First-principles data

HSE06 run on BaPtZn3(010) surface [Cmc21], t_film = 6.0 Å finished: computed E_gap = 0.00 eV
PBEsol run on BaPt2Zn4 [P42/mnm] finished: E_f = -0.51 eV per atom